Computed values

Task: estimate the DFT-r2SCAN result for the (10-12) surface of V2CP MAX phase (P63/mmc).
Answer: γ_surf 2.2 J m-2

Q: What does DFT-r2SCAN give for a (20-21)-oriented surface of hexagonal LuRuGe (lutetium ruthenium germanide) (P-62m)?
A: The γ_surf is 1.9 J m-2.

Task: estimate the DFT-r2SCAN result for a (0 0 1)-oriented surface of monoclinic WMgYNaO6 (P2_1).
Answer: γ_surf 0.9 J m-2

Q: What does DFT-r2SCAN give for a (11-22)-oriented surface of hexagonal Ti10Al3Sb3 (titanium aluminum antimonide) (P-62m)?
A: The γ_surf is 1.7 J m-2.

Q: What does DFT-r2SCAN give for a (1 0 1)-oriented surface of tetragonal KInSe2 (potassium indium selenide) (I-42d)?
A: The γ_surf is 0.3 J m-2.

Task: estimate the DFT-r2SCAN result for a (0 0 1)-oriented surface of tetragonal BaCo2Ge2 (barium cobalt germanide) (I4/mmm).
Answer: γ_surf 0.8 J m-2

Q: What does r2SCAN+rVV10 give for a (1 0 1)-oriented surface of chalcopyrite InLiSe2?
A: The γ_surf is 0.6 J m-2.

Q: What does r2SCAN+rVV10 give for a (11-21)-oriented surface of trigonal GeTe2 (P-3m1)?
A: The γ_surf is 0.4 J m-2.

Q: What does DFT-r2SCAN give for a (1 1 1)-oriented surface of stannite SnBeCu2S4 (remark: may be polar)?
A: The γ_surf is 0.5 J m-2.

Q: What does DFT-r2SCAN give for a (10-13)-oriented surface of hexagonal Tb-Mg compound TbMg2 (P6_3/mmc)?
A: The γ_surf is 1.0 J m-2.

Q: What does DFT-r2SCAN give for the (211) surface of B2 TiAl (Pm-3m) (remark: perhaps lowered by a distortion)?
A: The γ_surf is 1.7 J m-2.

Q: What does r2SCAN+rVV10 give for a (0 1 0)-oriented surface of triclinic Ba3Nb2O18P4 (P-1) (remark: perhaps lowered by a distortion)?
A: The γ_surf is 0.7 J m-2.

Q: What does DFT-r2SCAN give for the (110) surface of Ni7As (Fm-3m)?
A: The γ_surf is 2.0 J m-2.

Task: estimate the DFT-r2SCAN result for a (2 1 0)-oriented surface of half-Heusler CuMgSb.
Answer: γ_surf 0.9 J m-2

Task: estimate the DFT-PBEsol result for the (023) surface of Fe13Ge2 (P-1).
Answer: γ_surf 2.5 J m-2

Q: What does DFT-r2SCAN give for a (0 0 1)-oriented surface of monoclinic MgNa4Si2Se6 (C2)?
A: The γ_surf is 0.4 J m-2.